rSCAN run on Pt2Si3 (P6_3/mmc) finished: density of states within about 0.2 eV of the Fermi energy = 0.251 states/eV per atom
GGA-PBEsol run on ZrSiGeO6 (P2) finished: average distance between Si and its 4 nearest neighbours = 1.625 Å, average distance between Ge and its 4 nearest neighbours = 1.739 Å
GGA-PBE run on TiHfZrNbO8 (Pmmm) (remark: doubtful: the run may have ended in a false, metastable or unconverged electronic or spin state) finished: highest spin moment of any atom = 0.000 μB
GGA-PBEsol run on (11-20)-oriented 2H-copper scandium oxide surface, 4.8-Å-thick slab finished: CBM depth below vacuum = 2.16 eV
revPBE+D3(BJ) run on delafossite AgInO2 (R-3m) finished: average electron effective mass = 0.28 mₑ
GGA-PBE run on InAl3O6 (Cm) finished: enthalpy of formation = -2.56 eV per atom
GGA-PBE run on (100)-oriented NiCuAl surface (Imm2), 5.5-Å-thick slab finished: calculated electronic band gap = 0.00 eV
GGA-PBEsol run on (10-10)-oriented NbSiC2 surface (P6_3mc), 13.9-Å-thick slab finished: density of states within about 0.2 eV of the Fermi energy = 0.278 states/eV per atom
LAK run on delta-tungsten mononitride (P-6m2), Mo_W, sublattice concentration 1/18 (remark: doubtful: it includes the strain energy of another functional's geometry) finished: energy of substitution = -0.68 eV
r2SCAN+rVV10 run on rhombohedral bismuth triselenide (remark: doubtful: it includes the strain energy of another functional's geometry) finished: enthalpy of formation = -0.43 eV per atom [experiment: formation enthalpy -33.45 kcal/mol (298 K, thermochemical measurement)]
PBE0@PBE run on InGaSe2 (R3m), sheet, 2 layers (remark: doubtful) finished: CBM depth below vacuum = 3.72 eV
DFT-LDA run on Ta6GaGe (Pm-3) (remark: doubtful: it includes the strain energy of another functional's geometry) finished: Ta3Ge–Ta3Ga mixing energy (Pm-3n endmembers as reference) = 2.883 meV/atom
GGA-PBE run on ZrO2 (zirconium oxide), slab cut parallel to the (010) plane, approx. thickness 8 Å, Hf instead of the outermost Zr finished: calculated direct gap E_g,dir = 1.951 eV
GGA-PBE run on (110)-oriented ScHfCu2 surface (P4/mmm), 11.3-Å-thick slab (remark: doubtful: it includes the strain energy of another functional's geometry) finished: E_surf = 1.48 J/m^2
PBE+D3(BJ) run on (10-10)-oriented cinnabar mercuric telluride surface, 6.5-Å-thick slab finished: valence band maximum below the vacuum level = 4.78 eV [experiment: HgTe (F-43m): ionisation energy 5.5 eV (photoelectric threshold)]
HSE06@PBE run on strontiofluorite (strontium fluoride), (110) facet, 8.2-Å-thick slab finished: calculated electronic band gap = 7.50 eV